First-principles data

Within r²SCAN+rVV10 on rescaled rev-vdW-DF2 geometries, Cu-doped stepped Mo(321) (one dopant atom on the Mo site 4.0 Å below the surface) (remark: the same calculation in rev-vdW-DF2 missed its lab check on pure metals) is found to have a substitution energy E_sub (Cu on the Mo site, elemental solid reference states) of 1.18 eV. Within r²SCAN+rVV10 on rescaled rev-vdW-DF2 geometries, In substituting for one Ru atom at a depth of 1.3 Å in Al-terminated RuAl(100) (remark: the same calculation in rev-vdW-DF2 missed its lab check on pure metals) is found to have a substitutional incorporation energy (In source: gaseous InH3 minus 3/2 H2, Ru sink: crystalline Ru) of 0.24 eV and an energy change on moving the impurity to this site from an equivalent site 4.3 Å below the surface of 1.37 eV.